Within r²SCAN-L, L12 VPd₃ (under biaxial strain of -1% in the (001) plane) is found to have a total magnetic moment per atom of 0.3 Bohr magnetons per atom.
rhombohedral Ba₂SbBr [R3̄m] (keeping the Ba₂BiBr lattice) was studied in SevenNet-l3i5 (machine-learned potential), where its isotropic shear modulus μ (Hill approximation) equals 4.54 GPa, its Young's modulus E in the Hill approximation equals 11.84 GPa, its elastic constant C11 equals 39.60 GPa, its elastic constant C12 equals 16.72 GPa, its elastic constant C13 equals 12.71 GPa and its elastic constant C33 equals 6.09 GPa.